Simulation summary

Task: estimate the r²SCAN+rVV10 result for cubic Sc3InN(100) on a cubic V3Sn(100) substrate.
Answer: work of separation 2.82 J/m^2, closest atomic contact across the interface 2.01 Å and V_CPD -0.34 eV